Calculated properties

PET-OMat-S (machine-learned potential) gives LaIrAu (#187) a volume per atom of 23.8 Å^3/atom. LDA gives zinc silicon nitride (ZnSiN2) (#156) (-0.75% [11-20] uniaxial strain) a calculated VBM–CBM gap of 0.94 eV.